r2SCAN+rVV10 run on TlAg2RuCl6 (space group #148) finished: effective mass of electrons = 7.00 mₑ
r2SCAN run on SrCu2Sn2 (space group #129) finished: volume per atom = 22.1 Å^3/atom
r2SCAN+rVV10 run on La8Bi4AsTe3 (space group #166) finished: ΔH_f = -1.59 eV per atom
r2SCAN run on Ag8Zn4In (space group #12) finished: Ag 4d partial density of states at the Fermi level per eV per Ag atom = 0.037, Zn 3d partial density of states at the Fermi level per eV per Zn atom = 0.005, In 5s partial density of states at the Fermi level per eV per In atom = 0.069, In 5p partial density of states at the Fermi level per eV per In atom = 0.55
r2SCAN+rVV10 run on K3NdAc2Se6 (space group #12) finished: electron effective mass m_n* (density of states) = 1.1 mₑ, conduction-band effective DOS at 300 K = 3e+19 cm^-3, energy separation to the next conduction band = 0.35 eV, hole effective mass = 1.5 mₑ, valence-band density-of-states effective mass = 1.9 mₑ, effective DOS N_v (T = 300 K) = 6.6e+19 cm^-3
r2SCAN+rVV10 run on C10H12CdN10O4S2 (space group P21/c) finished: electric field gradient (EFG) V_zz at cadmium nuclei = 6.75 ×10²¹ V/m², cadmium electric field gradient (EFG) asymmetry parameter = 0.87, electric field gradient (EFG) V_zz at sulfur nuclei = 21.0 ×10²¹ V/m², sulfur electric field gradient (EFG) asymmetry parameter = 0.25, size of the S NMR quadrupolar coupling C_Q = 35.2 MHz, highest nuclear quadrupole resonance frequency of sulfur = 17.8 MHz
r2SCAN run on Na5CuF8 (space group #65) finished: net spin moment = 0.14 μB/atom
r2SCAN+rVV10 run on YInTeSe (space group #160) finished: effective mass of electrons = 0.70 mₑ
r2SCAN run on Na8VP4 (space group #227) finished: average volume of sodium atoms by Bader partitioning = 10.9 Å^3, average volume of vanadium atoms by Bader partitioning = 11.6 Å^3, average volume of phosphorus atoms by Bader partitioning = 48.7 Å^3
r2SCAN run on Fe4CoAl (space group #123) finished: bulk resistivity times mean free path along the axis where the product is largest = 11.8 ×10⁻¹⁶ Ω m², spin polarization of the current = 74 %
r2SCAN run on Ni6CuGa3 (space group #11) finished: theoretical band gap = 0.00 eV
r2SCAN+rVV10 run on (NH4)2C4O4 (space group #14) finished: electron effective mass m_n* (density of states) = 9.9 mₑ, conduction-band effective DOS at 300 K = 7.8e+20 cm^-3, energy separation to the next conduction band = 0.00 eV, hole effective mass = 6.8 mₑ, valence-band density-of-states effective mass = 8.4 mₑ, effective DOS N_v (T = 300 K) = 6.1e+20 cm^-3
r2SCAN+rVV10 run on Rb3La3PuSe8 (space group R-3m) finished: mean Bader charge on rubidium atoms = 0.80 e, mean Bader charge on lanthanum atoms = 1.86 e, mean Bader charge on plutonium atoms = 1.85 e, mean Bader charge on selenium atoms = -1.23 e
r2SCAN run on Li2Ca7TlN2 (space group #65) finished: electric field gradient (EFG) V_zz at lithium nuclei = 0.02 ×10²¹ V/m², electric field gradient (EFG) V_zz at thallium nuclei = -16.6 ×10²¹ V/m², thallium electric field gradient (EFG) asymmetry parameter = 0.48, electric field gradient (EFG) V_zz at nitrogen nuclei = -0.65 ×10²¹ V/m², nitrogen electric field gradient (EFG) asymmetry parameter = 0.36, size of the N NMR quadrupolar coupling C_Q = 0.319 MHz
r2SCAN run on SrCaGeS4 (space group #11) finished: energy offset between the first and second valence bands = 0.32 eV
r2SCAN run on Zr3Se (space group #62) finished: Im ε_inter at ħω = 0.5 eV = 52, Im ε_inter at ħω = 0.75 eV = 45, Im ε_inter at ħω = 1 eV = 38, Im ε_inter at ħω = 1.25 eV = 32, Im ε_inter at ħω = 1.5 eV = 29, Im ε_inter at ħω = 2 eV = 25